First-principles data

Q: What does r2SCAN give for Ti4AlC2P (P-6m2)?
A: The plasma frequency is 3.92 eV, the rms Fermi velocity is 3.87 ×10⁵ m/s, the resistivity times mean free path is 13.0 ×10⁻¹⁶ Ω m², the lowest plasma frequency is 2.62 eV, the highest plasma frequency is 4.43 eV and the resistivity times mean free path along best axis is 10.5 ×10⁻¹⁶ Ω m².

Q: What does r2SCAN give for VRh3 (P63/mmc)?
A: The plasma frequency is 5.08 eV, the rms Fermi velocity is 4.83 ×10⁵ m/s, the resistivity times mean free path is 9.67 ×10⁻¹⁶ Ω m², the lowest plasma frequency is 4.96 eV, the highest plasma frequency is 5.31 eV and the resistivity times mean free path along best axis is 8.96 ×10⁻¹⁶ Ω m².

Task: estimate the r2SCAN result for CaCo3As2 (C2/m).
Answer: plasma frequency 2.60 eV, rms Fermi velocity 2.85 ×10⁵ m/s, resistivity times mean free path 26.1 ×10⁻¹⁶ Ω m², lowest plasma frequency 1.85 eV, highest plasma frequency 3.48 eV and resistivity times mean free path along best axis 15.9 ×10⁻¹⁶ Ω m²

Q: What does r2SCAN+rVV10 give for Ce4N2Te2Se (C2/m)?
A: The plasma frequency is 0.83 eV, the rms Fermi velocity is 0.84 ×10⁵ m/s, the resistivity times mean free path is 94.0 ×10⁻¹⁶ Ω m², the lowest plasma frequency is 0.36 eV, the highest plasma frequency is 1.25 eV and the resistivity times mean free path along best axis is 54.8 ×10⁻¹⁶ Ω m².